According to optB86b-vdW, cubic zirconium germanide (ZrGe) in Fm-3m has a density of states within about 0.2 eV of the Fermi level of 0.254 states/eV per atom, a mean Fermi velocity of 4.621 10⁵ m/s, a shear modulus (Hill average) of 48.80 GPa, a Young's modulus (Hill average) of 128.2 GPa, an elastic constant C11 of 276.6 GPa and an elastic constant C12 of 33.73 GPa.
At the DFT (r2SCAN) level, tetragonal Ga3As2Bi in I-4m2 shows an energy of formation of -0.26 eV per atom.
According to DFT-PBEsol, rhombohedral scandium bismuth oxide (Sc3BiO6) in R3 has a static permittivity of 28.1.
At the MACE-MPA-0 (machine-learned potential) level, rhombohedral cesium lithium bismuth oxide (CsLiBi2O6) in R3 (remark: without LO-TO splitting) shows a top optical phonon of 557 cm⁻¹.
According to DFT (r2SCAN), cubic LiPtIn2 intermetallic in Fm-3m has a volume of 17.5 Å³ per atom.
According to AM05, tetragonal cesium lead iodide (CsPbI3) in I4/mcm has a theoretical smallest direct gap of 1.487 eV.
At the DFT-PBEsol level, monoclinic titanium vanadium oxide (Ti3VO8) in Cm (-1% biaxial strain in the (001) plane) shows a volume of 11.5 Å³ per atom.
At the hybrid DFT (HSE06) level, tetragonal CuSbTe2 in P-4m2 shows a theoretical band gap of 0.00 eV.